At the r2SCAN+rVV10 with HSE06 band edges level, I-42d CuAlS2(110) on F-43m ZnS(110) (remark: this method missed its lab check) shows a conduction band offset ΔE_c (positive if lower in ZnS) of 0.35 eV.
Measurements on the interface of Ge with CuInSe2 find a conduction band offset of 0.25 eV (Ge's edge is the higher, amorphous Ge on fractured CuInSe2, staggered gaps, photoemission). According to r2SCAN+rVV10, cubic Ge(110) on a tetragonal CuInSe2(110) substrate (remark: this method missed its lab check) has a conduction band offset ΔE_c (positive if lower in CuInSe2) of 0.76 eV.
As measured, the interface of Si with GaP has a conduction band offset of 0.33 eV (in size, (110) face, amorphous or crystalline Si on GaP(110), photoemission). At the HSE level, cubic GaP(110) on a cubic Si(110) substrate (remark: this method missed its lab check) shows a conduction band offset ΔE_c (positive if lower in Si) of 0.66 eV.
At the r2SCAN+rVV10 with dielectric-dependent hybrid r2SCAN band edges level, chalcopyrite CuAlTe2(110) on a zinc-blende AlSb(110) substrate (remark: this method missed its lab check) shows a conduction band offset ΔE_c (positive if lower in AlSb) of 0.34 eV.
According to r2SCAN+rVV10 with dielectric-dependent hybrid r2SCAN band edges, tetragonal CuGaTe2(110) on a chalcopyrite CuInTe2(110) substrate (remark: this method missed its lab check) has a conduction band offset ΔE_c (positive if lower in CuInTe2) of 0.40 eV.
When the interface of ZnTe with CdSe is measured, the conduction band offset is 1.35 eV (ZnTe's edge is the higher, film). At the r2SCAN+rVV10 with HSE06 band edges level, cubic CdSe(110) on a zinc-blende ZnTe(110) substrate (remark: this method missed its lab check) shows a conduction band offset ΔE_c (positive if lower in ZnTe) of -1.46 eV.
At the HSE level, tetragonal CuAlS2(110) on a tetragonal CuGaS2(110) substrate (remark: this method missed its lab check) shows a conduction band offset ΔE_c (positive if lower in CuGaS2) of 0.70 eV.
According to r2SCAN+rVV10 with dielectric-dependent hybrid r2SCAN band edges, tetragonal CuGaSe2(110) on a zinc-blende BeTe(110) substrate (remark: this method missed its lab check) has a conduction band offset ΔE_c (positive if lower in BeTe) of -1.32 eV.